formula  space group  method  remark  total magnetic moment per atom [Bohr magnetons per atom]
SrPrInS₄  Pnma  r2SCAN+rVV10  4f moments left out  0.00
LaMgAgAs₂  P3m1  DFT-r2SCAN  -  0.00
MoGa₃₁Sn₈Sb₁₆Te₈  Cm  r2SCAN+rVV10  the magnetic order is undecided  0.05
Rb₂(NO₂)Br  Amm2  HSE06+D3  -  0.00
VAl₁₂  P6₃/m  DFT-r2SCAN  -  0.18
LuPa₃N₄  P4/nmm  DFT-PBEsol  -  0.00
Y₂ScAlO₆  Cmc2₁  r2SCAN+rVV10  -  0.00
Rb₄KCuO₃  Immm  DFT-r2SCAN  -  0.00
MgNi₁₀Pt₁₇Ag₈  P3̄m1  DFT-r2SCAN  the magnetic order is undecided  0.00
NaW₂O₅(AsO₄)  P2₁2₁2₁  DFT-r2SCAN  -  0.00
Cu₂NiSiS₄  Fmm2  DFT-HSE06  -  0.00
ordered Ba₀.₂₅Sr₀.₇₅BeF₄  Pm  DFT-r2SCAN  -  0.00
NaSrBiO₃  P2₁/c  r2SCAN+rVV10  -  0.00
Nb2Al2GeSi  Pmma  DFT-r2SCAN  -  0.00
NdOBr  P4/nmm  r2SCAN+rVV10  4f moments left out  0.00
Nd₂Ir₂O₇  Cmc2₁  DFT-r2SCAN  4f moments left out; the magnetic order is undecided  0.15